DFT results

SnZrLa (P4/nmm, tetragonal) was studied in r2SCAN meta-GGA, where its reflectivity for light of wavelength 450 nm equals 45 %, its reflectivity for light of wavelength 550 nm equals 50 %, its reflectivity for light of wavelength 633 nm equals 47 % and its reflectivity for light of wavelength 650 nm equals 47 %.

SnIn₄Te₃ (I4/mcm, tetragonal) was studied in r2SCAN+rVV10, where its reflectivity for light of wavelength 450 nm equals 65 %, its reflectivity for light of wavelength 550 nm equals 65 %, its reflectivity for light of wavelength 633 nm equals 67 % and its reflectivity for light of wavelength 650 nm equals 67 %.

CuTi₁₀Sb₅ (I422, tetragonal) was studied in r2SCAN meta-GGA, where its reflectivity for light of wavelength 450 nm equals 41 %, its reflectivity for light of wavelength 550 nm equals 41 %, its reflectivity for light of wavelength 633 nm equals 48 % and its reflectivity for light of wavelength 650 nm equals 49 %.

Within r2SCAN meta-GGA, RuCoCr₂ (Pmmm, orthorhombic) is found to have a reflectivity for light of wavelength 450 nm of 60 %, a reflectivity for light of wavelength 550 nm of 60 %, a reflectivity for light of wavelength 633 nm of 60 % and a reflectivity for light of wavelength 650 nm of 60 %.

Within r2SCAN meta-GGA, Pd₈Se (I4/mmm, tetragonal) is found to have a reflectivity for light of wavelength 450 nm of 64 %, a reflectivity for light of wavelength 550 nm of 69 %, a reflectivity for light of wavelength 633 nm of 73 % and a reflectivity for light of wavelength 650 nm of 74 %.

Pd6PtBi (P4/mmm) was studied in r2SCAN meta-GGA, where its reflectivity for light of wavelength 450 nm equals 59 %, its reflectivity for light of wavelength 550 nm equals 60 %, its reflectivity for light of wavelength 633 nm equals 63 % and its reflectivity for light of wavelength 650 nm equals 64 %.

PtCo₃Sc₄ (Pmmm, orthorhombic) was studied in r2SCAN meta-GGA, where its reflectivity for light of wavelength 450 nm equals 49 %, its reflectivity for light of wavelength 550 nm equals 44 %, its reflectivity for light of wavelength 633 nm equals 48 % and its reflectivity for light of wavelength 650 nm equals 48 %.

GaCoFeMn (Pmmm, orthorhombic) was studied in r2SCAN meta-GGA, where its reflectivity for light of wavelength 450 nm equals 55 %, its reflectivity for light of wavelength 550 nm equals 54 %, its reflectivity for light of wavelength 633 nm equals 58 % and its reflectivity for light of wavelength 650 nm equals 58 %.

NbV3Mn4 (Pmmm) was studied in r2SCAN meta-GGA, where its reflectivity for light of wavelength 450 nm equals 50 %, its reflectivity for light of wavelength 550 nm equals 47 %, its reflectivity for light of wavelength 633 nm equals 49 % and its reflectivity for light of wavelength 650 nm equals 49 %.

Within r2SCAN meta-GGA, Co₂MoTi₃ (P4/mmm, tetragonal) is found to have a reflectivity for light of wavelength 450 nm of 56 %, a reflectivity for light of wavelength 550 nm of 54 %, a reflectivity for light of wavelength 633 nm of 56 % and a reflectivity for light of wavelength 650 nm of 56 %.

Within r2SCAN meta-GGA, Pd2Cu3Ag2 (C2/m) is found to have a reflectivity for light of wavelength 450 nm of 52 %, a reflectivity for light of wavelength 550 nm of 58 %, a reflectivity for light of wavelength 633 nm of 63 % and a reflectivity for light of wavelength 650 nm of 64 %.

RuMn₅Ta₆ (Immm, orthorhombic) was studied in r2SCAN meta-GGA, where its reflectivity for light of wavelength 450 nm equals 59 %, its reflectivity for light of wavelength 550 nm equals 59 %, its reflectivity for light of wavelength 633 nm equals 57 % and its reflectivity for light of wavelength 650 nm equals 57 %.